Simulation summary

Q: What does r2SCAN meta-GGA give for the potassium aluminum fluoride KAlF$_4$ (P2$_1$/m, no. 11)?
A: The stiffness coefficient c$_{44}$ is 41.2 GPa, the stiffness coefficient c$_{55}$ is 12.4 GPa, the stiffness coefficient c$_{66}$ is 42.4 GPa, the stiffness coefficient c$_{15}$ is 4.9 GPa, the stiffness coefficient c$_{25}$ is 9.6 GPa and the stiffness coefficient c$_{35}$ is -16.7 GPa.

Q: What does r2SCAN meta-GGA give for Gd3ONTe2 (Pnma)?
A: The conduction-band effective mass along b is 0.27 m₀ and the m$_e$* along a is 23 m₀.

Q: What does r2SCAN meta-GGA give for the Ru-Ir compound Ru$_4$Ir$_3$ (P6$_3$/m, no. 176)?
A: The E$_f$ is 0.0 eV/atom.

Q: What does r²SCAN+rVV10 shifted to the HSE06 gap give for NpHAt2 (R3m)?
A: The optical absorption edge at 1 μm⁻¹ (direct transitions only) is 2.89 eV, the calculated offset of the absorption onset above the band gap is 0.07 eV, the optical absorption edge at 10 μm⁻¹ (direct transitions only) is 2.99 eV, the linear absorption coefficient (direct transitions, 589 nm) is 0.00 per μm and the ideal solar cell efficiency η (thickness L = 0.5 μm, direct absorption) is 5.7 %.

Task: estimate the r2SCAN meta-GGA result for Ru$_2$SiB$_2$ (I4/mmm, no. 139).
Answer: number of 4d electrons per ruthenium atom in filled states 7.3, occupied Ru 4d band center relative to the Fermi level -4.21 eV, number of 3p electrons per silicon atom in filled states 2.6, occupied Si 3p band center relative to the Fermi level -5.49 eV, number of 2p electrons per boron atom in filled states 2.3 and occupied B 2p band center relative to the Fermi level -5.66 eV

Task: estimate the r2SCAN meta-GGA result for the V-Ni-Ir compound VNi$_2$Ir (I-4m2, no. 119).
Answer: imaginary part of the interband dielectric function at 3 eV 23 and imaginary part of the interband dielectric function at 5 eV 7.2

Q: What does r²SCAN+rVV10 give for the sodium thallium lanthanum chloride Na$_2$TlLaCl$_6$ (R3, no. 146)?
A: The average Na Bader charge is 0.88 e, the average Tl Bader charge is 0.77 e, the average La Bader charge is 2.12 e and the average Cl Bader charge is -0.78 e.

Task: estimate the r2SCAN meta-GGA result for ScIrIn5 (P4/mmm).
Answer: unscreened intraband plasma energy 4.63 eV, minimum unscreened plasma energy over polarizations 3.95 eV, lowest plasmon frequency 12.57 eV, localized surface plasmon resonance quality factor −ε$_1$/ε$_2$ at 633 nm 0.04, fraction of incident sunlight absorbed by an opaque specimen 41 % and visible transmittance T$_{vis}$ at a film thickness of 10 nm 22 %

Task: estimate the r2SCAN meta-GGA result for the rubidium thallium bismuth oxide Rb$_2$TlBiO$_4$ (I-4, no. 82).
Answer: electron mass m* in the basal (ab) plane 1.1 m₀ and electron mass parallel to the c-axis 4.4 m₀

Q: What does r²SCAN+rVV10 shifted to the HSE06 gap give for Ba$_2$OSe (Pnma, no. 62)?
A: The n$_∞$ is 2.04, the high-frequency dielectric constant is 4.18, the index of refraction at 589 nm is 2.14, the zero-frequency electronic birefringence Δn(0) is 0.042, the optical anisotropy Δn (589 nm) is 0.067 and the Abbe value is 13.

Q: What does r2SCAN meta-GGA give for the V-Mo-Cr compound V$_5$MoCr$_6$ (Cmmm, no. 65)?
A: The E$_f$ is 0.0 eV/atom.

Task: estimate the r²SCAN+rVV10 result for C$_{14}$H$_{10}$MnN$_6$O$_4$ (Cc, no. 9).
Answer: number of 3d electrons per manganese atom in filled states 5.2, barycentre of the filled part of the Mn 3d band referenced to the valence band edge E$_v$ -1.79 eV, number of 2p electrons per carbon atom in filled states 2.4, barycentre of the filled part of the C 2p band referenced to the valence band edge E$_v$ -5.81 eV, number of 2p electrons per oxygen atom in filled states 4.7 and barycentre of the filled part of the O 2p band referenced to the valence band edge E$_v$ -5.17 eV

Task: estimate the r2SCAN meta-GGA result for the Pr-Sn compound Pr$_5$Sn$_4$ (Pnma, no. 62).
Answer: PDOS(E$_F$) of praseodymium 5d orbitals per eV per atom of Pr 0.59, PDOS(E$_F$) of tin 5s orbitals per eV per atom of Sn 0.012 and PDOS(E$_F$) of tin 5p orbitals per eV per atom of Sn 0.20

Task: estimate the r²SCAN + SOC result for CsTlF3 (Fm-3m).
Answer: spin splitting of the valence band 0.00 meV, spin-splitting parameter α of the valence band 0.00 eV Å, SOC-induced conduction-band spin splitting 0.00 meV and SOC-induced spin-splitting parameter α (conduction band) 0.00 eV Å

Task: estimate the r2SCAN meta-GGA result for the Mg-Zr-Co-Pt compound MgZrCoPt (F-43m, no. 216).
Answer: imaginary part of the interband dielectric function at 3 eV 15 and imaginary part of the interband dielectric function at 5 eV 7.9

Task: estimate the r2SCAN meta-GGA result for the yttrium germanide Y$_5$Ge$_3$ (P6$_3$/mcm, no. 193).
Answer: Y–Ge nearest-neighbor distance 2.92 Å